rev-vdW-DF2//r2SCAN+rVV10 gives the etch step (*N)2(*NH)Ge(NH2) + HF(g) + H2O(g) → (*N)2(*NH)GeF + H2O(g) + NH3(g) (HF replacing NH2, with H2O as the proton's relay; Ge in place of the reacting Si atom) on β-Si3N4(0001) with 6.0 NH2 and 6.0 NH per nm² (1.50 nm² cell) (remark: r2SCAN+rVV10 missed its lab check on barriers) an activation barrier relative to the adsorbed reactants of 0.88 eV.